Computed values

According to RPBE//rev-vdW-DF2, the reaction RhCl(CO)2* → RhCl(CO)* + CO* on Si-terminated MnP-type RhSi(011) (axes b < a < c) precovered with 7.6 Cl per nm² (supercell area of 1.58 nm²) (remark: the layer rearranges into a higher form than its reference, and a lower one may exist; an adsorbed state may be short-lived; the reactant is unbound in this method, so this means little) has a forward activation barrier from the adsorbed reactant of 0.38 eV.
At the DD-PBE0 on HSE06 geometries level, Zr on Hf's site next to interstitial Cu in monoclinic HfO2 (P21/c) (charge +2, spin 1/2, about C1 symmetry, nucleus: Zr with 7 O at 2.04 to 2.26 Å, part of the defect, 3.8 Å from the atom with the most spin) (remark: hardly checked against measurements for such a metal; the isotropic part lacks core polarization) shows a b(⁹¹Zr) (axial hf coupling, A∥ = a + 2b) of -0.76 MHz.
At the PBEsol on HSE06 geometries level, a nearest-neighbor Be_Ga–In_Ga pair in wurtzite gallium mononitride (P6_3mc) (charge 0, spin 1/2, about C1 symmetry, nucleus: In with 4 N at 2.10 to 2.12 Å, part of the defect, 3.82 Å from the atom with the most spin) shows a Voronoi spin population of the atom of 0.000 electrons.
At the PBEsol ΔSCF on HSE06 geometries level, a Si atom (bonded to 1 H at 1.47 Å, 2 O at 1.61 to 1.62 Å and 1 N at 1.72 Å; 1.9 Å from the defect's centre; 4.6 Å into the amorphous Si4O5N2 from the other interface) at an O vacancy (charge +1; spin moment 1 μB; 4.7 Å into the amorphous Si4O5N2 from the interface) in a stack of Si4O5N2/Si(001) interface (remark: atoms' shifts narrowly missed their lab check; one small model of the interface; the mean of any spin-split line; atoms move off their sites; a bond of the stack has broken; the frozen core made Si's shifts 12% too large in test molecules) shows a Si 2p core-level shift (CLS) referenced to the same atom in the defect-free cell of -0.68 eV.
At the RPBE//r2SCAN+rVV10 level, the etch reaction ScF3(s) + 3 Hacnac(g) → Sc(acnac)3(g) + 3 HF(g) (acnac = 4-iminopent-2-en-2-olate) of periodic bulk crystal of ScF3 (Pm-3m) (remark: only r2SCAN+rVV10 has a lab check's verdict) shows an overall reaction energy per removed atom of 3.05 eV.
According to LDA, a parallel bilayer of GaSe-type InS on ZrSe2 sliding from AbC AbbA to AbC BccB stacking (site order bottom to top, uppercase = anion, coherently strained layers) (remark: not checked against measurements) has a peak interlayer shear stress (out of AbC AbbA stacking) of 537 MPa.
According to DD-PBE0 on HSE06 geometries, a nearest-neighbor Cl_O–Ta_Zr pair in monoclinic zirconium(IV) oxide (P2_1/c) (charge +1, spin 1/2, on the O site with 3 Zr at a mean 2.09 Å, about C1 symmetry, nucleus: O with 2 Zr at 2.08 to 2.11 Å and 1 Ta at 2.10 Å, 2.1 Å from the atom with the most spin) has a ¹⁷O isotropic hyperfine coupling constant of 2.27 MHz, an anisotropic ¹⁷O hyperfine coupling constant b (A∥ = a + 2b) of -4.76 MHz, a CQ(¹⁷O) of -2.44 MHz and a Voronoi spin population of the atom of 0.050 electrons.
At the r2SCAN+rVV10 level, Me3SiNMe2 on the clean IrO2(110) surface (coverage 0.83 per nm², reacted: split into SiC4H12N (on Ir and O) and CH3 (on Ir), 1 Si-C bond opened) (remark: this method missed its lab check; the thin slab distorts; other products may be lower) shows a reactive adsorption energy from the gas (negative if exothermic) of -5.70 eV.
According to r2SCAN+rVV10, wurtzite AlN with Ca on 16.7% of the cation sites and Si on 16.7% of the cation sites ((0001) film at +1% biaxial strain, one quasi-random Al32Ca8Si8N48 cell, lowest unconstrained path found for polarization reversal in 48 formula units) (remark: not checked against measurements) has a polarisation switching barrier of 67.2 meV per formula unit.
At the HSE06 ΔSCF on r2SCAN+rVV10 geometries level, a C atom (in a molecule with no bond to the surface; bonded to H and 2 C; one of 5 alike) of intact adsorbed SiPh(OMe)3 on amorphous SiO2 surface at a coverage of 4.1 Si-CH3 groups per nm² (θ = 0.69 nm⁻²) (remark: not checked against measurements; one small patch, and a learned potential made the glass) shows a core-level C 1s binding-energy shift (relative to C bonded to H and 2 C in gaseous SiPh(OMe)3, a mean over 5 such atoms) of -1.04 eV.
According to ωB97M-V//r2SCAN+rVV10, the reaction GaH* + F* + SiH4(g) → GaH2* + SiH3F(g) at a top Ga atom (originally bonded to 5 F) on GaF3(01-12) (5-fold-coordinated site) (2.01 nm² supercell) (remark: not checked against measurements; a state may be metastable) has a reaction energy of the ligand uptake step of 0.19 eV.
According to RPBE on r2SCAN+rVV10 geometries, a ferroelectric Pca2_1 Hf0.5Zr0.5O2(001) film sandwiched between B-terminated TiB2(0001) electrodes under short-circuit conditions (8 cation layers, ordered cation arrangement, AlB2-type TiB2 pseudomorphic to the film, single ferroelectric domain, abrupt junctions, P relative to centrosymmetric cubic fluorite) (remark: the same calculation in HSE06 missed its lab check) has an electron SBH at the interface on the head side of the polarization vector of 2.79 eV and a hole Schottky barrier height with polarization pointing toward the interface of 1.42 eV.
According to r2SCAN+rVV10 on rescaled r2SCAN geometries, P bound to the C vacancy in hexagonal Ti2AlC (P6_3/mmc) (P at a site neighboring 6 Ti) (remark: not checked against measurements) has a vacancy trapping energy of interstitial phosphorus neglecting zero-point energy (positive when trapping is favorable) of 1.71 eV and an Eb(P–vacancy) for interstitial P (positive = bound, incl. r²SCAN ZPE) of 1.68 eV.
According to CCSD(T)//ωB97X-D3(BJ), the gas-phase dissociative ionization e⁻ + SiMe3(tBu) → SiMe2(tBu)⁺ + CH3 + 2 e⁻ (remark: not checked against measurements) has a thermochemical threshold at 0 K of 10.05 eV.
At the r2SCAN-D4//ωB97X-D3(BJ) level, the gas-phase protolysis Ir(cod)Cp + HCl → Ir(cod)Cl + CpH (cod: 1,5-cyclooctadiene) (remark: the same calculation in ωB97M-V missed its lab check on transition metals' reaction enthalpies) shows a heat of reaction ΔH at 298 K of 88.5 kJ/mol.
At the PBEsol ΔSCF on r2SCAN+rVV10 geometries level, a surface N atom (bonded to 5 Ti, and to Al of the adsorbate; 0.2 Å above the adsorbate-free surface's top heavy atom) beside intact adsorbed AlMeCl2 on bare, unpassivated (100) TiN (θ = 0.86 nm⁻²) (remark: its lab check passed, but had no case like this) shows a binding energy of the N 1s photoemission line (zero at the Fermi level, calibrated using one measured line) of 397.45 eV and a N 1s chemical shift referenced to the substrate's own N 1s line of 0.02 eV.
At the r2SCAN+rVV10 level, a free-standing (100) film of 6 cation layers cut from cubic (fluorite, Fm-3m) CeO2 (with 1 HF taken up on each face per 29 Å² cell) (remark: not checked against measurements) shows a surface energy γ (mean of both faces, relative to the crystal and free HF at 0 K) of 0.62 J/m^2, an energy referenced to bulk c-fluorite (Fm-3m) and free HF at 0 K of 191.3 meV per cation and a ΔE_ads per HF vs. the bare slab (exothermic if negative) of -2.380 eV.
According to HSE06 (partly with r2SCAN force constants) + T-matrix and Boltzmann transport, the point defect O_Ge in zinc-blende GeSi (F-43m) (charge state -1, 1 unpaired e⁻, O relaxed off-site like an interstitial next to a vacancy, ordered model, free-carrier scattering excluded, Nd = 1×10²⁰ cm⁻³) (remark: the same calculation in r2SCAN missed its lab check on dopants that give free carriers; leaves out scattering by the defect's spin or reorientation; from a small supercell, whose images affect the defect strongly; the real, disordered material conducts heat much less well) has a phonon thermal conductivity at room temperature with mean free paths limited to 20 nm by boundary scattering of 6.68 W m⁻¹ K⁻¹, a phonon thermal conductivity at room temperature with mean free paths limited to 100 nm by boundary scattering of 11.6 W m⁻¹ K⁻¹ and a phonon thermal conductivity at room temperature with mean free paths limited to 1000 nm by boundary scattering of 18.3 W m⁻¹ K⁻¹.
According to RPBE, Pd diffusion along the coincidence interface of Ru(0001) with Ti-terminated TiN(111) (lattices matched 16:13 by surface cells, in-plane rotation 13.9°, TiN lattice strained to fit by 0.3% and 0.3%) (remark: the same calculation in r2SCAN missed its lab check; an idealized interface) has a Pd–V pair migration energy along [2-1-10] (Ru sites) of 2.23 eV and a Pd–V pair migration energy along [01-10] (Ru sites) of 2.23 eV.
According to HSE06 on r2SCAN geometries, an O atom (bonded to 4 Zn; 3.46 Å from the defect) at interstitial H (charge -1; as a hydroxyl; nearest metals Zn at 2.5 Å, Zn at 2.6 Å, Zn at 2.6 Å, In at 2.7 Å and In at 2.7 Å) in amorphous indium-zinc oxide (1:2 In:Zn) (remark: such values missed their lab check; a learned potential made the glass; it may ionize in a larger cell; metals trap two of the electrons, and in HSE06 such forms are almost never as stable as charge +1; includes a lasting rearrangement of the glass) has a ¹⁷O quadrupolar coupling constant C_Q of 3.24 MHz.
At the HSE06 on r2SCAN geometries level, an O atom (bonded to 4 In at 2.10 to 2.34 Å) (the lower in coupling of 2 such) in amorphous In2O3 (defect-free, quenched sample 6) (remark: such values missed their lab check; a learned potential made the glass) shows a ¹⁷O quadrupolar coupling constant C_Q of -1.70 MHz.
According to rev-vdW-DF2, AbC CaB-stacked SnSSe on SnS2, with SnSSe ordered S-Sn-Se from the bottom (site order bottom to top, uppercase = anion, coherently strained layers) (remark: not checked against measurements) has an electrostatic potential jump from the vacuum below to the vacuum above of 321.9 mV.
At the rev-vdW-DF2 level, atomic N adsorbed on Mo(110) precovered with 1.1 PhMe per nm² (supercell area of 1.75 nm²) shows a net Bader charge of the adsorbate of -1.23 e, a ΔΦ_ads of 0.04 eV and a wavenumber of the stiffest harmonic adsorbate mode of 551 1/cm.
According to HSE06 at r2SCAN's lattice, F on O's site next to interstitial H in rhombohedral LaAlO3 (R-3c) (charge 0, C1 symmetry, local vibrational mode: the highest of 3) has a harmonic wavenumber for a supercell of 80 lattice sites with single-k-point sampling of 1516 1/cm.
According to PBEsol, perovskite NaTaO3 ((111) film at 0% biaxial strain, space group Pnma, pseudocubic axes a ≤ b ≤ c) (remark: the same calculation in PBEsol on the r2SCAN+rVV10 structure missed its lab check; functionals give different space groups) has a clamped-ion permittivity ε∞,a of 5.28, a bb component of the electronic dielectric tensor of 5.28 and a c-axis electronic dielectric constant of 5.27.
At the RPBE on rescaled r2SCAN geometries level, an extra S atom in amorphous Ti42Si8N50 (in one cell, at the highest saddle of the easiest endless path, with nearby atoms N 2.07, Si 2.14, Ti 2.29, Ti 2.55 Å away, without zero-point energy) (remark: not checked against measurements; a cell of the glass isn't fully settled; the settled glass's own saddles weren't calculated, which makes the barrier unsure; a most stable site has a host atom moved to another place, and a lower one may have been missed; for H in metallic glasses such barriers are mostly above the measured ones; a learned potential made the glass) shows a diffusion barrier of 2.87 eV.
At the r2SCAN+rVV10//rev-vdW-DF2 level, the reaction HfI4* → HfI3* + I* on Si-terminated HfSi(210) (axes b < c < a) (remark: the same calculation in rev-vdW-DF2 missed its lab check) shows a forward activation barrier from the adsorbed reactant of 0.18 eV and a TS energy vs. gas-phase reactant of -3.38 eV.
According to r2SCAN, an O atom (bonded to 3 In; 3.40 Å from the defect) at an O vacancy holding two H (charge 0; as two H on metals; the missing O was bonded to 2 In and 1 Zn; nearest metals Zn at 2.0 Å, In at 2.2 Å, In at 2.5 Å, Zn at 2.7 Å and In at 3.5 Å) in amorphous indium-zinc oxide (5:1 In:Zn) (remark: not checked against measurements; a learned potential made the glass; includes a lasting rearrangement of the glass; with the core hole its sign may differ) has a ΔEB(O 1s, initial state) with respect to the pristine-film O average of -0.59 eV and an initial-state O 1s core-level binding energy shift relative to the same atom in the defect-free structure of -0.10 eV.
According to r2SCAN + harmonic transition-state theory, an As–As bonded As dangling bond with two further Ga back-bonds, close to the Al2O3-on-As-terminated GaAs(001) interface (1.6 Å into the GaAs from interface 2, the lower As-terminated (001) face of GaAs against Al2O3, total charge +1, reaction: As-H + H in a bond of the channel → bare As + H2) (remark: one path at one site in one model; a route with other bond changes is lower; the bonds that change differ from those named; an end point may not be fully relaxed; the path dips below its end; only H's modes are counted, with one too many at the saddle; no tunnelling; not checked against measurements) has a KIE (kH/kD) of the reverse reaction at 125 °C of 2.1 and a KIE (kH/kD) of the reverse reaction at 400 °C of 1.6.
According to B3LYP-D4/C-PCM, the first transition state for cleavage of the Si-N bond in the silicon nitride cluster model SiF3-NHSiH3 by aqueous OH⁻ (6 further explicit waters, etchant at 1 mol/L, associative path; at this point: Si-O forms and H transfer) has a r(Si–N_leaving) of 1.671 Å, a modulus of the imaginary frequency ωi of 42 1/cm, a d(Si–O) of the forming bond of 2.987 Å and a ∠(forming bond, bond to LG) of 72 deg.
At the BEEF-vdW on rev-vdW-DF2 geometries level, an ordered monolayer of the phosphonic acid C18H39O3P (R-PO(OH)2 → RPO3* + H2, R = octadecyl) on bare Co(0001) (4.76 molecules per nm², 1 per cell) (remark: not checked against measurements) shows a SAM formation energy per molecule vs the unfunctionalized surface and gas-phase precursor (negative if exothermic) of -1.97 eV and a substrate work function before coating of 5.13 eV.
At the CCSD(T)//ωB97X-D3(BJ) level, the gas-phase dissociative ionization e⁻ + BBr3(NHMe2) → BBr3 + HNMe2⁺ + 2 e⁻ (remark: not checked against measurements) shows a thermochemical threshold at 0 K of 9.83 eV.